compound & space group & case & functional & result \\
\hline
BeNiHfS4 & Pnma & no spin & r2SCAN+rVV10 & ρ 5.05 g/cm3; cohesion energy 5.06 eV atom⁻¹ \\
Cu$_{2}$NiO$_{3}$ & P$\bar{1}$ & - & r2SCAN+U & calculated bandgap energy 0.4 eV \\
Li3SbS4 & Pmn21 & - & r2SCANh & energy change on hydrolysis to give H$_{2}$S 0.00 eV per H₂O \\
Ti$_{3}$BC & P2$_{1}$/m & nonmagnetic calculation & DFT-r2SCAN & ρ 4.51 g/cm3; cohesion energy 6.34 eV atom⁻¹; density of states at the Fermi level 0.537 per eV per atom \\